DFT results

At the the RPA on a reaction (on r2SCAN's orbitals) level, Ni2B (dinickel boride) (I4/mcm, #140) (reaction: emptying_B) shows a mean energy to give off all its B as a solid by the RPA of 0.65 eV per B atom.